Calculated properties

With DFT (r2SCAN), we obtain for Sc2Ir5InB2 [P4/mbm] a rigidity modulus of 106 GPa and a tensile modulus of 276 GPa. With hybrid DFT (HSE06), we obtain for Cs1 Cu1 P1 Se2 Te1 [No. 14] a calculated electronic band gap of 1.96 eV.